{"compound": "Ba2IrNiO6", "space_group": "Fm-3m", "system": "+3% biaxial strain in the (001) plane, other dimensions held", "method": "DFT-PBEsol", "spin polarisation of the electronic states near the Fermi level [%]": 46.67, "largest single-site spin moment (m_max) [μB]": 1.647}
{"compound": "Ti3RuAg4", "space_group": "P4/mmm", "method": "DFT-r2SCAN", "remark": "doubtful", "spin polarisation of the electronic states near the Fermi level [%]": 9.95}
{"compound": "BaCrF6", "space_group": "R-3m", "system": "at 12 GPa", "method": "r2SCAN+rVV10", "spin polarisation of the electronic states near the Fermi level [%]": 100, "largest single-site spin moment (m_max) [μB]": 1.752}
{"compound": "CaCuF6", "space_group": "R-3", "system": "-1.6% biaxial strain in the (0001) plane", "method": "DFT-PBEsol", "spin polarisation of the electronic states near the Fermi level [%]": 99.97, "largest single-site spin moment (m_max) [μB]": 0.520, "total energy per atom referenced to zero strain [meV/atom]": 0.416, "average in-plane normal stress (+ tensile, − compressive) [GPa]": -0.449}
{"compound": "CoPt8", "space_group": "I4/mmm", "method": "DFT-PBEsol", "spin polarisation of the electronic states near the Fermi level [%]": -33.58, "largest single-site spin moment (m_max) [μB]": 2.117}
{"compound": "Ni7Ag", "space_group": "Fm-3m", "system": "on the lattice of Pd7Ag", "method": "DFT (LDA)", "spin polarisation of the electronic states near the Fermi level [%]": -83.42, "largest single-site spin moment (m_max) [μB]": 0.718}
{"compound": "Ag3PdNi", "space_group": "P2/m", "system": "at 4 GPa", "method": "DFT-PBEsol", "remark": "doubtful", "spin polarisation of the electronic states near the Fermi level [%]": -11.43, "largest single-site spin moment (m_max) [μB]": 0.134}
{"compound": "Rb2RuBr6", "space_group": "Fm-3m", "method": "DFT-r2SCAN", "spin polarisation of the electronic states near the Fermi level [%]": -100, "largest single-site spin moment (m_max) [μB]": 1.463}
{"compound": "VFeSb", "space_group": "P63/mmc", "method": "HISS", "remark": "doubtful", "spin polarisation of the electronic states near the Fermi level [%]": 23.93, "largest single-site spin moment (m_max) [μB]": 2.399}
{"compound": "Au2CrO2", "space_group": "P-3m1", "system": "+1% biaxial strain in the (0001) plane, other dimensions held", "method": "r2SCAN+rVV10", "spin polarisation of the electronic states near the Fermi level [%]": 85.38, "largest single-site spin moment (m_max) [μB]": 2.422, "total energy per atom referenced to zero strain [meV/atom]": 3.007, "average in-plane normal stress (+ tensile, − compressive) [GPa]": 3.667}
{"compound": "PrIrPt", "space_group": "Imma", "system": "-3% uniaxial strain along [100]", "method": "DFT-PBEsol", "spin polarisation of the electronic states near the Fermi level [%]": 71.35}
{"compound": "CaCo3SnGe", "space_group": "P-6m2", "system": "on the lattice of CaRh3SnGe", "method": "mBEEF", "remark": "doubtful", "spin polarisation of the electronic states near the Fermi level [%]": -21.42}